Crystal, Case, Method, Remark, Result
amorphous SiO2 with 4.1 OH per nm², "reaction O-H* + MoO2Cl2 → O-MoO2Cl* + HCl at a full inhibitor layer of phenylphosphonic acid (bound by PhPO3H2 + OH* → PC6H6O3* + H2O; 3.4 per nm²), less one molecule per cell,, 1.45 nm² cell, gas at 10 Pa", transition-state theory on HSE06-D3(BJ)//r2SCAN+rVV10, not checked against measurements; one patch of a glass that a learned potential made; the slab has a lower form; with estimated vibrations, log10 of the rate constant from the adsorbed state in s⁻¹ at 400 °C 1.5
clean ruthenium (0001) surface, "reaction RuO4 → RuO3* + O* at a full inhibitor layer of diethyl sulfide (bound by Et2S → C2H5S* + C2H5*; 2.5 per nm²), less one molecule per cell,, supercell area of 1.57 nm²", optB88-vdW//r2SCAN+rVV10, "not checked against measurements; the inhibitors move aside, over an unknown barrier", "final-state energy with products adsorbed, relative to reactants at infinite separation -4.41 eV"
clean copper (111) surface, "reaction Hf(OiPr)4 → Hf(OiPr)3* + OiPr* (Hf(OiPr)4 = tetraisopropoxohafnium) at a full inhibitor layer of acetic acid (bound by AcOH → C2H3O2* + ½ H2; 6.7 per nm²), less one molecule per cell,, supercell area of 1.48 nm²", r2SCAN+rVV10, "the inhibitors move aside, over an unknown barrier", Hf–O distance between the reacting atoms in the transition state 2.96 angstrom; O–Cu distance between the reacting atoms in the transition state 2.08 angstrom
"F/TiN(111) (1 ML, adsorbed at the next-layer N sites)", "tetrakis(ethylmethylamido)hafnium adsorbed, supercell area of 0.93 nm²", transition-state theory on rev-vdW-DF2//r2SCAN+rVV10, not checked against measurements; crowded by its periodic images, Arrhenius desorption activation energy of the intact molecule at 250 °C 0.73 eV; log10 of the rate constant for non-dissociative desorption in s⁻¹ at 150 °C 10.7; log10 of the rate constant for non-dissociative desorption in s⁻¹ at 250 °C 12.4
clean tungsten (110) surface, "reaction Si(OH)(OtBu)3 → Si(OH)(OtBu)2* + OtBu* (Si(OH)(OtBu)3 = tris(tert-butoxy)(hydroxy)silane) at a full inhibitor layer of aniline (bound by aniline → C6H6N* + ½ H2; 2.7 per nm²), supercell area of 1.48 nm²", optB88-vdW//r2SCAN+rVV10, "not checked against measurements; from a constrained structure, not a true saddle", "apparent activation energy relative to the separated reactants 4.73 eV; activation barrier relative to the adsorbed state 6.04 eV; change in transition-state energy on inhibition, inhibited minus uninhibited, most favourable site on each surface 6.28 eV"
bare Mo(110), "reaction Mo(cht)(CO)3 → Mo(cht)(CO)2* + CO* (Mo(cht)(CO)3 = tricarbonyl(cycloheptatriene)molybdenum) at a full inhibitor layer of bis(dimethylamino)dimethylsilane (bound by SiMe2(NMe2)2 → SiC6H17N2* + ½ H2; 2.0 per nm²), 1.54 nm² cell, gas at 10 Pa", transition-state theory on rev-vdW-DF2//r2SCAN+rVV10, "not checked against measurements; from a constrained structure, not a true saddle; the inhibitors move aside, over an unknown barrier; the rate leaves out the wait in a deeper state, so may be far too fast; the top may be a constrained point on the way into the layer; with estimated vibrations", log10 of the rate constant from the adsorbed state in s⁻¹ at 250 °C 0.5
"amorphous MoO3 slab with a surface OH density of 4.1 per nm², modeling the native oxide on molybdenum", "tricarbonyl(trimethylenemethane)ruthenium adsorbed on a full inhibitor layer of ethanol (bound by EtOH + OH* → C2H5O* + H2O; 3.4 per nm²), less one molecule per cell,, supercell area of 1.46 nm²", r2SCAN+rVV10, not checked against measurements; one patch of a glass that a learned potential made, molecular adsorption energy (negative if bound) -0.66 eV
"bare NiSi(010) surface, indexed in Pnma with b as the shortest axis", "tetrakis(dimethylamido)hafnium adsorbed on a full inhibitor layer of aniline (bound by aniline → C6H6N* + H*; 2.7 per nm²), supercell area of 1.13 nm²", transition-state theory on optB88-vdW//r2SCAN+rVV10, not checked against measurements; the slab has a lower form; with estimated vibrations, Arrhenius desorption activation energy of the intact molecule at 250 °C 1.20 eV; log10 of the rate constant for non-dissociative desorption in s⁻¹ at 150 °C 4.7; log10 of the rate constant for non-dissociative desorption in s⁻¹ at 250 °C 7.5; log10 of the rate constant for non-dissociative desorption in s⁻¹ at 350 °C 9.4